Task: estimate the PBEsol result for tungsten on the Al sublattice at the Σ5 (210)[001] symmetric tilt grain boundary in L1₂-ordered Al3Sc (0.89 solute atoms per nm²) (remark: not checked against measurements).
Answer: segregation energy from the same sort of site in bulk Al3Sc (negative if bound) (most stable site) -0.78 eV